First-principles data

the adsorbed F atom on suspended monolayer SnSe with the puckered, black-phosphorus-like structure was studied in hybrid DFT (HSE06) (remark: one charge is never the lowest in HSE06 (negative U); such values missed their lab check), where its trap level Et − Ev (0/+1) equals 0.60 eV, its trap depth Ec − Et (0/+1) equals 1.00 eV, its (+1/0) charge transition level relative to the vacuum level equals -4.17 eV, its trap level Et − Ev (-1/0) equals 0.36 eV, its trap depth Ec − Et (-1/0) equals 1.24 eV and its (0/-1) charge transition level relative to the vacuum level equals -4.41 eV.